Simulation summary

[r²SCAN+rVV10] BaPdPtSb2 (space group I4/mmm): bulk modulus B = 89 GPa
[r2SCAN] Sc5ZrAu4 (space group P4/mmm): bulk modulus B = 100 GPa
[r2SCAN] Nb6MoFe (space group I4/mmm): bulk modulus B = 185 GPa
[r2SCAN] Ni3Al4 (space group Ia-3d): bulk modulus B = 154 GPa
[r2SCAN] Ti10Ga6N (space group P-31m): bulk modulus B = 134 GPa
[r2SCAN] Sc6Sb3As2Se (space group C2/m): bulk modulus B = 79 GPa
[r2SCAN] Cu2ZrS3 (space group C2/m): bulk modulus B = 57 GPa
[r²SCAN+U] Li6CoO4 (space group P42/nmc): bulk modulus B = 94 GPa
[r²SCAN+rVV10] BaSb (space group P-6m2): bulk modulus B = 30 GPa
[r2SCAN] La2Ir4CuSn3 (space group P-4m2): bulk modulus B = 137 GPa
[r2SCAN] Sr7Ca5 (space group Cmmm): bulk modulus B = 14 GPa
[r2SCAN] Y2PtAl6Ge4 (space group R-3m): bulk modulus B = 89 GPa
[r²SCAN+rVV10] Cd2ZnSe3 (space group Imm2): bulk modulus B = 58 GPa
[r²SCAN+rVV10] PbCu(SO4)(OH)2 (space group P2_1/m): bulk modulus B = 52 GPa
[r2SCAN] TbCoGa5 (space group P4/mmm): bulk modulus B = 98 GPa
[r²SCAN+rVV10] Ca(H2SO4)2(HSO4)2 (space group P-1): bulk modulus B = 19 GPa
[r2SCAN] SrNiZnGe2 (space group I-4m2): bulk modulus B = 79 GPa
[r2SCAN] Nb4AuAl (space group Cmmm): bulk modulus B = 168 GPa
[r2SCAN] BaMnIrAs2 (space group I-4m2): bulk modulus B = 73 GPa
[r²SCAN+U] K2FeF4 (space group I4/mmm): bulk modulus B = 49 GPa
[r²SCAN+rVV10] Sb2SiTe4 (space group R-3m): bulk modulus B = 34 GPa
[r2SCAN] Li2AgSn2 (space group I4_1/amd): bulk modulus B = 48 GPa
[r2SCAN] CaLaCo4As4 (space group P4/mmm): bulk modulus B = 95 GPa
[r²SCAN+rVV10] La4SnAs2Se (space group P2/m): bulk modulus B = 65 GPa
[r2SCAN] Sc4SnBiN (space group Cmcm): bulk modulus B = 86 GPa
[r2SCAN] YFe2P2 (space group I4/mmm): bulk modulus B = 108 GPa
[r2SCAN] Hf10C9 (space group C2/c): bulk modulus B = 223 GPa
[r2SCAN] Y2Rh3IrGe4 (space group P-4m2): bulk modulus B = 150 GPa
[r2SCAN] WRh4Ir2Pt2 (space group C2/m): bulk modulus B = 298 GPa
[r2SCAN] Ag2CoCr2S6 (space group C2/m): bulk modulus B = 62 GPa
[r2SCAN] Y3MgRh4 (space group R-3m): bulk modulus B = 117 GPa
[r2SCAN] ordered Sr4.5Ca0.5Si3 (space group I4/m): bulk modulus B = 35 GPa